DFT results

Task: estimate the SevenNet-l3i5 (machine-learned potential) result for the (0001) surface of Co2Si3 [P-3m1] (13.9 Å film).
Answer: surface energy 1.13 J/m2

Task: estimate the r2SCAN+SOC result for a neutral Bi-on-S antisite in RhBiS2 [R-3m] (28-atom cell) (remark: doubtful).
Answer: density of states within about 0.4 eV of the Fermi level 0.333 states/eV per atom

Task: estimate the r²SCAN result for a (001)-oriented orthorhombic Fe4Co surface [Fmmm, #69] (film 9.9 angstroms in thickness).
Answer: work function 4.83 eV

Task: estimate the HSE06 result for the (101) surface of TaNb4Ga3 [I4/mcm] (6.8 Å film).
Answer: calculated band gap 0.00 eV